DFT results

## (001) face of silicon (2×1 structure, rest of the surface covered with Cl), band of the symmetric As-Cl stretch of Cl bonded to As (one mode per cell) at the reacting site after the step AsCl3(g) → AsCl2* + Cl* (at the two atoms of one dimer (bare Si and bare Si)), cell covering 2.4 square nanometres
PBEsol results
remark: the product may have lower forms
harmonic vibrational wavenumber ν̃: 391 cm-1